Computed values

compound; symmetry; system; experimental value; functional; remark; result
4H-silicon carbide; -; point defect Si_{i}, 4H polytype, charge -1, spin 1/2, about C1 symmetry, nucleus: Si with 4 C at 1.79 to 1.89 Å, 2.82 Å from the atom with the most spin; -; r2SCAN on HSE06 geometries; this charge is never the stable one; Voronoi atomic spin population ρ 0.014 electrons
Pca2₁ HfO2; -; (001) film at 0% biaxial strain, single domain, axis 1 the long one and 3 along the polarization as counted from fluorite; -; DFT (LDA); not checked against measurements; "e33 piezoelectric coefficient -1.47 C/m2; e31 piezoelectric coefficient -1.27 C/m2; e32 piezoelectric coefficient -1.36 C/m2; e15 piezoelectric coefficient -0.16 C/m2; e24 piezoelectric coefficient 0.71 C/m2"
normal-density amorphous SiO2 generated by bond switching; -; reaction Si-O + NH3 → Si-NH2 + H-O of one molecule with one Si-O bond, at one 1.63 Å bond picked for a low transition state, with the attacked Si bonded to 4 O, and the leaving O to 2 Si at an angle of 133° to the bond; -; transition-state theory on r2SCAN+rVV10; "not checked against measurements; the glass is a bond-switching model; other bonds change too; may be several orders of magnitude too high; includes the molecule's move from another atom, where it may react more easily; no tunnelling or back reaction"; common logarithm of the rate constant in s⁻¹ at T = 25 °C, given a molecule neighboring the bond -4.6
bond-scission step SiHN(C(CH3)(NCH(CH3)2))(CH(CH3)2)(ad) → H(ad) + SiN(C(CH3)(NCH(CH3)2))(CH(CH3)2)(ad) on the Si-terminated (111) facet of CoSi2; -; -; -; optB88-vdW//rev-vdW-DF2; the same calculation in rev-vdW-DF2 missed its lab check; forward barrier E_a,fwd, referenced to the adsorbed reactant 0.99 eV
otherwise H-terminated Si(001)-(2×1); -; "reaction SiH3CH3(g) → SiH3* + CH3* (dissociative adsorption; SiH3 goes to the Ge atom and CH3 to the Si atom) at the two atoms of one dimer (bare Si and bare Ge), 2.36 nm² cell"; -; ωB97M-V//r2SCAN+rVV10 with a CCSD(T) cluster correction; not checked against measurements; "ΔE_ads before reaction (negative if bound) -0.55 eV; reaction energy relative to the separated reactants -2.28 eV"
gas-phase reaction In(NEt2)3 + H2O → In(NEt2)2(OH) + HNEt2; -; -; -; ωB97M(2)//PBE0-D3(BJ); not checked against measurements; ΔH_298K for the reaction -25.8 kJ/mol
dissociation of adsorbed SiHI into adsorbed SiH and I on Mo/Si-terminated tetragonal MoSi2(110); -; -; -; harmonic transition-state theory on r2SCAN+rVV10//rev-vdW-DF2; "the same calculation in rev-vdW-DF2 missed its lab check on barriers; the saddle is mainly another motion than the bond's breaking"; "log10(k_f/s⁻¹) at 200 °C 10.9; log10(k_f/s⁻¹) at 300 °C 11.1; log10(k_f/s⁻¹) at 400 °C 11.3; log10 of the site-normalized backward rate constant in s⁻¹ at unit coverages, 300 °C 5.8"
IGZO; #10; point defect V_{Zn}, with its cations ordered, net spin 0 μB at charge 0 and 1 μB at charge -1, in a metastable form at charge 0; -; DFT (r2SCAN); "one charge is never the lowest (negative U); may be a broken-symmetry spin state"; "generalised configuration coordinate offset ΔQ between the 0 and -1 charge states 0.89 amu^½ Å; max. atomic displacement, 0/-1 0.04 Å"
clean (111) facet of Cu; -; thiophene adsorbed, 0.88 nm² cell; -; RPBE//r2SCAN+rVV10; not checked against measurements; E_ads of the molecule (negative = bound) 0.52 eV
CH3CNC adsorbed on Ru(10-15); -; -; -; rev-vdW-DF2; -; "nearest surface Ru distance from adsorbate C 2.01 Å; largest C-N bond length inside the adsorbate 1.35 Å; C–C bond length in the adsorbate 1.50 Å; d(C–H) in the adsorbate 1.10 Å"
the aqueous oxidation of the Si-Ge bond of SiHF2-GeH3 (a cluster model of SiGe) by HO2⁻; -; 3 further explicit waters, etchant at 1 mol/L, multistep oxidation; -; ωB97M-V/SMD//B3LYP-D4; this method missed its lab check; "free energy of the pre-reaction complex with respect to the isolated reactants at 25 °C 20.0 kJ/mol; relative Gibbs energy of the intermediate adduct (25 °C, separated reactants taken as zero) -51.6 kJ/mol; Gibbs free energy of TS2 (Ge–O bond formation, Si–Ge and O–O bond cleavage, H transfer) relative to the separated reactants at 25 °C -12.8 kJ/mol; Gibbs free energy of the product complex relative to the separated reactants at 25 °C -520.3 kJ/mol"
NH2* adlayer on Sc–Si-terminated ScSi(010) (axis lengths c < a < b); -; 1.16 nm² cell; -; optB88-vdW//rev-vdW-DF2; "not checked against measurements; the surface itself rearranges; lies above a mixture of thinner and denser layers in rev-vdW-DF2"; integral formation energy per adsorbate at 11.2 nm⁻², NH3(g)/H2(g) references -0.86 eV
Cl-covered Si(001)-2×1, strained by +3.0% in its plane; -; reaction SiCl2(g) + Cl* → SiCl3* (insertion in a surface bond) at a surface Si atom, 2.51 nm² cell; -; r2SCAN+rVV10; -; "ZPE shift of the forward reaction barrier, from the adsorbed state 0.00 eV; ZPE correction to the transition state energy, referenced to the separated reactants 0.02 eV; zero-point vibrational energy (ZPVE) correction to the adsorption energy of the reactant before it reacts 0.01 eV; difference in zero-point energy between the product and the separated reactants (product minus reactants) 0.07 eV"
gaseous Ti(NCO)(NMe2)3; -; -; -; PBE0-D3(BJ); -; "dipole moment 4.56 D; ε_HOMO -6.55 eV; calculated ΔE_HOMO-LUMO 5.62 eV; zero-point correction 679.0 kJ/mol; standard absolute molar entropy, 298 K 579 J/(mol K); harmonic frequency of the strongest IR band 2336 cm-1"
the aqueous equilibrium [Au(H2O)2]⁺ + C3H3N2⁻ ⇌ [Au(C3H4N2)(OH)] + H2O; -; ligand, in any protonation state: imidazole; -; ωB97M-V/SMD//B3LYP-D4 with 12 explicit outer waters plus a DLPNO-CCSD(T) correction found without them; "the same calculation in ωB97M-V/SMD missed its lab check; the method's mean absolute error on like measurements is 2.3 log units"; log K for binding at 25 °C 22.8
gallium nitride; -; point defect Si_{N}, net spin 2 μB at charge +1 and 1 μB at charge 0; "GaN (P63mc): defect level below the conduction band = 30 meV (for Si, donor, Hall effect and photoluminescence); GaN (wurtzite, P63mc): defect level below the conduction band = 29 meV, or 0.029 eV (for Si, donor, infrared spectroscopy)"; HISS; "one charge is never the lowest (negative U); the same atoms are lower as another defect; this method missed its lab check"; "(+1/0) defect level above the top of the valence band 1.52 eV; (+1/0) defect level below the bottom of the conduction band 2.54 eV"
gas-phase dissociation BCl(NMe3) → B(NMe3) + Cl; -; -; -; CCSD(T)//ωB97X-D3(BJ); not checked against measurements; dissociation energy at 0 K 4.84 eV
Al3Sc; Pm-3m; Cr on Sc's site; -; DFT (r2SCAN); -; "Cr Bader charge 0.21 e; local magnetic moment on Cr 3.12 μB; Ω_rel -6.7 Å^3; d_min(Cr-Al) 2.83 Å"
As substituting for Si at the coincidence interface of tetragonal MoSi2(110) with Si-terminated 3C-SiC(111); -; one solute atom per 0.71 nm², matched at 4:9 surface cells, rotated by 0.1°, SiC strained by -2% and -2.3%; -; DFT (r2SCAN); "this method missed its lab check; an idealized interface, with no sites tried inside the SiC"; "Rice-Wang change in work of separation per solute atom, solute on the MoSi2 fracture surface (negative if embrittling) -0.06 eV; change in work of separation per unit area, solute on the MoSi2 fracture surface -0.01 J/m2"
tantalum carbide; #225; slip by 1/6[-1-12] on the (111) plane; -; LDA on r2SCAN geometries; not checked against measurements; "γ_usf with in-plane atomic positions held fixed and relaxation along the plane normal 1792 mJ/m²; generalized stacking fault energy (GSFE) at the end of the slip path, relaxed only normal to the fault plane 674 mJ/m²"
a-Al2O3 (7.2 OH/nm²); -; "reaction O-H* + Ru(EtCp)2 → O-Ru(EtCp)* + EtCpH (Ru(EtCp)2 = bis(ethylcyclopentadienyl)ruthenium) at a full inhibitor layer of acetylacetone (enol) (bound by Hacac + OH* → C5H7O2* + H2O; 3.6 per nm²), less one molecule per cell,, 1.11 nm² cell"; -; ωB97M-V//r2SCAN+rVV10; "not checked against measurements; an unconfirmed saddle; one patch of a glass that a learned potential made; the slab has a lower form"; "E_TS relative to the separated reactants 2.16 eV; transition-state energy relative to the adsorbed state 3.03 eV; ΔE_TS = E_TS(with inhibitor) − E_TS(without inhibitor), best site on each surface 1.14 eV"
amorphous Si3N4 surface with 4.3 NH2 nm⁻² and 4.3 NH nm⁻²; -; "reaction N-H* + MoCl5 → N-MoCl4* + HCl at a full inhibitor layer of pivalic acid (bound by tBuCOOH + NH2* → C5H9O2* + NH3; 3.4 per nm²), less one molecule per cell,, 1.16 nm² cell, gas at 10 Pa"; -; transition-state theory on rev-vdW-DF2//r2SCAN+rVV10; "not checked against measurements; from a constrained structure, not a true saddle; its edge-sharing tetrahedra may be unusually reactive; one patch of a glass that a learned potential made; the slab has a lower form; the true top may be higher; with estimated vibrations"; "Arrhenius parameter E_a for the rate constant from the adsorbed state at 400 °C 0.47 eV; log10 k_fwd (k_fwd in s⁻¹, adsorbed reactant) at 400 °C 9.7; log10 of the fraction of impinging molecules that react at 400 °C -3.1"
scission of surface-bound Ti(NH)Br3 into surface-bound TiBr3 and NH on the N/Ti termination of TiN(100); -; -; -; rev-vdW-DF2; -; "transition-state Ti–N bond length for the bond being broken 3.72 Å; transition-state imaginary-mode wavenumber with immobile slab atoms, sign dropped 152 cm-1; total net Bader charge of the adsorbed species in the TS geometry -1.14 e; ZPVE correction to the forward barrier height -0.04 eV"
non-crystalline In–Ga–Zn oxide with [In]:[Ga]:[Zn] = 2:1:1; -; "O atom (bonded to 3 In and 1 Ga; 3.46 Å from the defect) at interstitial H (charge -1; as a hydroxyl; nearest metals Ga at 2.5 Å, Ga at 2.6 Å, In at 2.7 Å, In at 2.7 Å and In at 2.8 Å)"; -; LAK on r2SCAN geometries; "such values missed their lab check; a learned potential made the glass; metals trap two of the electrons, and in HSE06 such forms are almost never as stable as charge +1; includes a lasting rearrangement of the glass"; ¹⁷O quadrupole coupling constant (C_Q) 2.76 MHz
cuprite cuprous oxide; -; point defect Cr_{i}; -; DFT (r2SCAN); -; d_min(Cr–O), q = 0 1.96 Å
gaseous MoHF2; -; name: difluorohydridomolybdenum; -; ωB97M-V//ωB97X-D3(BJ); -; "cation relaxation energy (E_relaxed − E_neutral geometry) -0.39 eV; energy of the relaxed anion relative to the anion at the neutral geometry -0.45 eV"
gaseous Cu(allyl)2⁻; -; singlet, rearranged, anion of: bis(allyl)copper; -; ωB97X-D3(BJ); -; zero-point energy E_ZP 3.713 eV
clean (010)-oriented NiSi surface (Pnma convention, b shorter than a and c); -; "O atom (bonded to O, and to Si of the surface; one of 2 alike) of intact adsorbed O3, coverage 0.89 per nm²"; -; r2SCAN ΔSCF on r2SCAN+rVV10 geometries; "its lab check passed, but had no case like this; the thin slab distorts; the surface is metastable, as it has a lower form; at best metastable, as a reacted form is lower"; Fermi-referenced O 1s XPS binding energy calibrated to a single measured peak 531.35 eV
cyclo[CCCCHCH]* → CCHCHCC* on the Al-terminated (100) slab of RuAl; -; -; -; r2SCAN+rVV10//rev-vdW-DF2; the same calculation in rev-vdW-DF2 missed its lab check; forward barrier E_a,fwd, referenced to the adsorbed reactant 1.47 eV
germanium; -; point defect Ba_{Ge}; -; DD-RSH-CAM; "a further charge may be stable; a charge may not be stable; this method missed its lab check"; lower end of the stable charge-state range -2 e
aluminum nitride; -; point defect V_{Al}, charge -1, spin 1, about Cs symmetry, nucleus: N with 4 Al at 1.89 to 1.93 Å, 2.88 Å from the atom with the most spin, mean of 3 alike; -; hybrid DFT (HSE06); -; "isotropic ¹⁴N hfcc 1.95 MHz; ¹⁴N anisotropic hyperfine constant b (A∥ = a + 2b) 1.04 MHz; ¹⁴N quadrupole coupling constant e²qQ/h 0.12 MHz; asymmetry parameter η 0.67; Voronoi atomic spin population ρ 0.035 electrons; l = 0 projected spin population in the atom's PAW sphere 0.002 electrons"
gaseous HOCH2CH2OH; -; name: ethylene glycol; -; CCSD(T)//ωB97X-D3(BJ); -; "IE_v 10.71 eV; adiabatic ionisation energy 9.72 eV"